[r2SCAN0] Rb₂MgCl₄ (I4/mmm, no. 139): net magnetic moment μ = 0.00 μB/atom
[r²SCAN] MnPSe4 (I-4): net magnetic moment μ = 0.67 μB/atom